Compound; Symmetry; Case; Functional; Remark; Result
gaseous IrBr3; -; -; PBE0-D3(BJ); a ground state's spin is unsure; "dipole moment 0.68 D; HOMO energy, E_HOMO -7.28 eV; calculated ε_LUMO − ε_HOMO 2.72 eV; zero-point vibrational correction 6.2 kJ/mol; entropy at 298 K and standard pressure 382 J/(mol K); strongest infrared absorption peak, harmonic wavenumber 297 cm-1"
low-density amorphous InGaZnO4 (4.75 g/cm³); -; "In atom (neighbours O at 2.08, 2.09 and 2.16 Å; nearest metal Ga at 3.32 Å; 2.11 Å from the defect) with the most spin in its sphere at an O vacancy (charge +1; the missing O was bonded to 2 In and 1 Zn; nearest metals In at 2.1 Å, Zn at 2.5 Å, In at 2.5 Å, Ga at 3.1 Å and Ga at 3.6 Å)"; HSE06 on r2SCAN geometries; "not checked against measurements; a learned potential made the glass; this method's Ga and In couplings were 30 to 70% too small in two measured radicals; the isotropic part lacks core polarization; this form is never the stable one in HSE06"; "¹¹⁵In isotropic hyperfine coupling constant 5412 MHz; smallest-magnitude eigenvalue of the In-115 hyperfine matrix 5313 MHz; middle eigenvalue of the In-115 hyperfine matrix (ordered by magnitude) 5317 MHz; ¹¹⁵In HFCC (largest-magnitude principal component) 5606 MHz"
reaction HfCl4(OH2)⁺(g) → HfCl4(g) + H2O⁺(g); -; -; ωB97M-V//ωB97X-D3(BJ); not checked against measurements; E_diss at 0 K 2.93 eV
intermediate local minimum on the PES of the gas-phase insertion TiBr4 + SiF2 → Ti(SiBrF2)Br3; -; S = 0, new bonds formed and old bonds not yet broken; PW6B95-D3(BJ)//ωB97X-D3(BJ); not checked against measurements; 298 K enthalpy referenced to the isolated reactants -41.6 kJ/mol
reaction Mo(N(CH3)2)4(g) + 2 SiH3CH3(g) → MoSi2(s) + 2 HN(CH3)2(g) + 2 CH3NCH2(g) + 2 H2(g) + 2 CH4(g); -; -; CCSD(T) with measured sublimation enthalpies and rev-vdW-DF2's formation energy of the solid; -; reaction enthalpy at 298 K -2.44 eV
CaNiN; P42/mmc; r2SCAN structure; DFT-HSE06; -; "ballistic conductance per unit area across the (001) plane 0.0616 ×10¹⁵ S/m²; ballistic conductance per unit area across the (100) plane 0.616 ×10¹⁵ S/m²; ballistic conductance per unit area across the (110) plane 0.751 ×10¹⁵ S/m²; ballistic conductance per unit area across the (101) plane 0.552 ×10¹⁵ S/m²; ballistic conductance per unit area across the (111) plane 0.708 ×10¹⁵ S/m²"
C; Fd-3m; substitutional Se impurity (Se_C), most stable configuration of each charge state; DFT-HSE06; it may have changed its form; E_form(ε = +1%) − E_form(ε = 0), uniaxial σ ∥ [110], q = +1, EF = EV, lowest-energy orientation -402 meV
the aqueous equilibrium [MnF2(H2O)4] + F⁻ ⇌ [MnF3(H2O)3]⁻ + H2O; -; -; PBE0-D3(BJ)/SMD//B3LYP-D4 with 12 explicit outer waters; "the same calculation in ωB97M-V/SMD missed its lab check; the method's mean absolute error on like measurements is 2.2 log units"; log10 of the stability constant at 25 °C -3.7